DFT results

crystal  symmetry  system  method  remark  result
monoclinic Ga₂O₃  -  vacancy-assisted diffusion of substitutional Si on Ga sites, path: the lowest for long-range travel within one plane, charge -2  DFT-r2SCAN  depends on the cell's size; not checked against measurements  migration energy 3.13 eV
BN  F-43m  As migration by the vacancy mechanism, path: the lowest for long-range travel, on N's site, paired with a vacancy of N, charge +1  DFT-PBEsol  not checked against measurements  migration energy 6.87 eV; pressure derivative of the migration barrier, dE_m/dP 3.6 Å³; biaxial strain sensitivity of the activation energy for migration, (001) plane, tension positive, signed minimum over orientations -368 meV/%; dE_m/dε for in-plane biaxial strain, (001) plane (ε > 0 in tension, max. over orientations) 232 meV/%; minimum strain derivative of the migration barrier over orientations, uniaxial stress along [110] (tensile strain positive) -246 meV/%; max. dE_m/dε over orientations (uniaxial stress ∥ [110], tensile ε > 0) 139 meV/%
cubic TiN  #225  Mn diffusing interstitially  optB86b-vdW on r2SCAN geometries  not checked against measurements  Em (3D) 0.70 eV; formation energy of the highest transition state for Mn migration, referenced to bulk Mn 7.30 eV
diffusion of the Si vacancy in bulk C54 TiSi2  -  -  DFT-r2SCAN  this method missed its lab check  Em 0.39 eV
zinc-blende GaP  -  C diffusing interstitially, path: the lowest for long-range travel, charge 0  DFT-HSE06  not checked against measurements  migration energy 0.94 eV; pressure derivative of the migration barrier, dE_m/dP -0.3 Å³; biaxial strain sensitivity of the activation energy for migration, (001) plane, tension positive, signed minimum over orientations -116 meV/%; dE_m/dε for in-plane biaxial strain, (001) plane (ε > 0 in tension, max. over orientations) 100 meV/%; minimum strain derivative of the migration barrier over orientations, uniaxial stress along [110] (tensile strain positive) -82 meV/%; max. dE_m/dε over orientations (uniaxial stress ∥ [110], tensile ε > 0) 77 meV/%
RuAl  Pm-3m  Ag migration by the vacancy mechanism, on Ru's site, paired with a vacancy of Ru  PBEsol on r2SCAN geometries  not checked against measurements; an upper bound; activation energies built on it missed their lab check  Em (3D) 2.50 eV; highest saddle-point energy for solute jumps, relative to the most stable solute–vacancy pair 1.79 eV
MoSi2  I4/mmm  Sn migration by the vacancy mechanism, on Si's site, paired with a vacancy of Si  optB86b-vdW on r2SCAN geometries  not checked against measurements; activation energies built on it missed their lab check  migration barrier within the (001) plane 0.77 eV; upper bound on the migration barrier for three-dimensional diffusion 1.52 eV; highest saddle-point energy for solute jumps, relative to the most stable solute–vacancy pair 0.46 eV
Si_ad on Rh/Si-terminated RhSi(010) (MnP prototype)  -  bulk-truncated surface  RPBE  the same calculation in r2SCAN missed its lab check on pure metals' adatoms  diffusion barrier Em along [100] 0.91 eV; activation energy for diffusion along [100] (formation + migration), stoichiometric crystal at 300 °C 1.25 eV; migration energy Em for motion across [100] 1.04 eV; Q⊥ (E_f + Em) for diffusion perpendicular to [100], stoichiometric crystal at 300 °C 1.38 eV
Si vacancy on the Si-terminated (101) surface of MnP-type NiSi  -  lowest-energy surface reconstruction found within the (1×1) cell  DFT-PBEsol  the same calculation in r2SCAN missed its lab check on pure metals' adatoms; a lower path may exist; this form of the face wouldn't be stable in equilibrium  migration energy Em for motion across [010] 1.82 eV; Q⊥ (E_f + Em) for diffusion perpendicular to [010], stoichiometric crystal at 300 °C 2.51 eV
diffusion of the Ni self-interstitial along the metastable form of the coincidence interface of NiAl(110) with N-terminated wurtzite AlN(000-1)  -  commensurate 8:11 interface supercell, rotated 12.4°, AlN strained 3.7%/-2.7%  DFT-r2SCAN  this method missed its lab check; an idealized interface; the defect's lowest form includes an antisite, and might come apart; the clean interface may be only metastable  diffusion barrier along [11̄0] 0.84 eV
hexagonal Zr  #194  Zr vacancy migration, self-diffusion  PBEsol on r2SCAN geometries  not checked against measurements  migration barrier within the (001) plane 0.49 eV; upper bound on the migration barrier for three-dimensional diffusion 0.60 eV
diamond cubic Si  Fd-3m  Mo migration by the interstitial mechanism, path: the lowest for long-range travel, charge 0  DFT-PBEsol  a change of spin could lower the barrier  migration energy 2.45 eV
cubic ZrN  #225  W diffusing by the vacancy mechanism, Zr-site substitutional–vacancy pair, vacancy also on the Zr site  DFT-r2SCAN  not checked against measurements; activation energies built on it missed their lab check  Em (3D) 3.88 eV; highest saddle-point energy for solute jumps, relative to the most stable solute–vacancy pair 3.88 eV
cubic RuSi  #221  V_Si defect  DFT-PBEsol  the same calculation in r2SCAN missed its lab check on diffusion in compounds  migration energy 1.99 eV; activation enthalpy of diffusion, ΔHf + ΔHm, at stoichiometry and 300 °C 2.84 eV
hexagonal Ti  #194  Cu diffusing interstitially  optB86b-vdW on r2SCAN geometries  not checked against measurements; activation energies built on it missed their lab check  Em (3D) 0.27 eV
cubic diamond (C)  -  vacancy-assisted diffusion of substitutional Ga on C sites, path: the lowest for long-range travel, charge -2  DFT-r2SCAN  depends on the cell's size  migration energy 8.15 eV